DFT results

- bare (110) surface of RuAl, ordered monolayer of the phosphonic acid C7H9O3P (R-PO(OH)2 → RPO3H* + ½ H2, R = benzyl), 3.19 molecules/nm², 2 per cell: BEEF-vdW on rev-vdW-DF2 geometries (remark: this kind of calculation missed its lab check; r2SCAN+rVV10's magnetism here may be an artefact; such changes were mostly too negative) WF shift vs. uncoated substrate -1.39 eV